Calculated properties

crystal, system, functional, remark, "free-surface minus interface segregation energy per solute atom (Rice-Wang, negative = embrittling), with the most stable site on either fracture surface [eV]", "ΔW_sep per unit area with the solute on its preferred fracture surface, at the most stable site [J/m²]"
Hf at the Σ5 (001) twist grain boundary in fcc Cu, one solute atom per 0.64 nm², DFT (r2SCAN), only its sign was checked against measurements; may depend strongly on the coverage, 0.59, 0.15